Simulation summary

Ru4S3OCl4 (P3m1) | rVV10 | elastic constant C13 23.26 GPa | elastic constant C33 42.50 GPa | elastic constant C44 8.50 GPa | largest local spin magnetic moment μ_spin 0.172 μB | Poisson's ratio νH in the Hill approximation 0.322
InZn2AgS4 (I-42m) | PBEsol | elastic constant C13 62.13 GPa | elastic constant C33 93.53 GPa | elastic constant C44 33.75 GPa | Poisson's ratio νH in the Hill approximation 0.348 | longitudinal acoustic velocity (polycrystalline average) 4.696 km s⁻¹ | polycrystalline transverse sound velocity 2.265 km s⁻¹
CdHg2MgTe4 (I-4) | PBEsol | elastic constant C13 34.79 GPa | elastic constant C33 51.01 GPa | elastic constant C44 18.91 GPa | Poisson's ratio νH in the Hill approximation 0.350 | longitudinal acoustic velocity (polycrystalline average) 3.009 km s⁻¹ | polycrystalline transverse sound velocity 1.443 km s⁻¹
AgLi3Cl4 (R3m) | PBEsol | elastic constant C13 21.10 GPa | elastic constant C33 45.35 GPa | elastic constant C44 5.67 GPa | Poisson's ratio νH in the Hill approximation 0.392 | longitudinal acoustic velocity (polycrystalline average) 3.615 km s⁻¹ | polycrystalline transverse sound velocity 1.526 km s⁻¹
LuZr3 (P-6m2) | PBEsol | elastic constant C13 53.81 GPa | elastic constant C33 154.7 GPa | elastic constant C44 35.19 GPa | free-carrier plasma energy averaged over all directions 3.174 eV | intraband plasma frequency ωp (E ∥ ab) 3.433 eV | mean ρ0 × λ over crystal directions 17.44 10⁻¹⁶ Ω m²
Na2SrSiO4 (I-42m) | PBEsol | elastic constant C13 56.79 GPa | elastic constant C33 122.0 GPa | elastic constant C44 27.59 GPa | Poisson's ratio νH in the Hill approximation 0.343 | longitudinal acoustic velocity (polycrystalline average) 5.549 km s⁻¹ | polycrystalline transverse sound velocity 2.714 km s⁻¹
Ga2CuLiSe4 (I-4) | vdW-DF | elastic constant C13 30.58 GPa | elastic constant C33 53.57 GPa | elastic constant C44 25.19 GPa | Poisson's ratio νH in the Hill approximation 0.292 | longitudinal acoustic velocity (polycrystalline average) 3.772 km s⁻¹ | polycrystalline transverse sound velocity 2.045 km s⁻¹
Sr4GeSn (R-3m) | PBEsol | elastic constant C13 19.06 GPa | elastic constant C33 46.16 GPa | elastic constant C44 20.35 GPa | Poisson's ratio νH in the Hill approximation 0.253 | longitudinal acoustic velocity (polycrystalline average) 3.593 km s⁻¹ | polycrystalline transverse sound velocity 2.065 km s⁻¹
AuCa2O2Br (R-3m) | HSE06 | elastic constant C13 33.51 GPa | elastic constant C33 112.7 GPa | elastic constant C44 17.52 GPa | Poisson's ratio νH in the Hill approximation 0.323 | longitudinal acoustic velocity (polycrystalline average) 4.138 km s⁻¹ | polycrystalline transverse sound velocity 2.118 km s⁻¹
ordered NaBr0.2I0.8 (I4/mmm) | PBEsol | elastic constant C13 7.86 GPa | elastic constant C33 37.17 GPa | elastic constant C44 7.16 GPa | Poisson's ratio νH in the Hill approximation 0.270 | longitudinal acoustic velocity (polycrystalline average) 2.865 km s⁻¹ | polycrystalline transverse sound velocity 1.609 km s⁻¹
Cu2Mo (P6/mmm) | HSE06 | elastic constant C13 102.0 GPa | elastic constant C33 441.1 GPa | elastic constant C44 57.74 GPa | Poisson's ratio νH in the Hill approximation 0.309 | longitudinal acoustic velocity (polycrystalline average) 5.646 km s⁻¹ | polycrystalline transverse sound velocity 2.970 km s⁻¹
AlAsSiS (P3m1) | rev-vdW-DF2 | elastic constant C13 11.91 GPa | elastic constant C33 28.59 GPa | elastic constant C44 7.97 GPa | Poisson's ratio νH in the Hill approximation 0.247